Computed values

We ran HSE06 on substitutional gold on the zinc site (Au_Zn) in B4 ZnO (charge +2, spin 1/2, about Cs symmetry, nucleus: O with 3 Zn at 2.01 to 2.03 Å and 1 Au at 2.31 Å, with the most spin) and found that its principal ¹⁷O hyperfine value (smallest in size) is 27.4 MHz, its principal ¹⁷O hyperfine value (middle in size) is 27.5 MHz, its principal ¹⁷O hyperfine value (largest in size) is -243 MHz and its core-polarization part of the isotropic ¹⁷O hyperfine coupling is 78.3 MHz.
We ran LAK on r²SCAN geometries on a Ga atom (bonded to 4 O at 1.82 to 1.88 Å) (the lower in coupling of 2 such) in InGaZnO4 (amorphous, low density, 4.75 g/cm³) (quenched structure 4, no defects) (remark: such values missed their lab check; a learned potential made the glass) and found that its quadrupole coupling C_Q of ⁷¹Ga is 14.2 MHz.
We ran HSE06 (partly with r²SCAN force constants) + T-matrix and Boltzmann transport on substitutional aluminum on the silicon site (Al_Si) in 4H-SiC (4H phase, 1×10²⁰ cm⁻³ defects on Si h sites, charge state -1, without free-carrier scattering, orientationally averaged) (remark: the same calculation in r2SCAN missed its lab check on dopants that give free carriers) and found that its lattice thermal conductivity at 300 K (with only the defect's mass change) is 471 W/(m K).
We ran RPBE-D3//r²SCAN+rVV10 on H2O adsorbed at the bare (-111) face of monoclinic HfO2 (molecular adsorption, coverage 0.76 nm⁻²) (remark: at best metastable, as a reacted form is lower in r2SCAN+rVV10) and found that its adsorption energy (negative if bound) is -1.08 eV.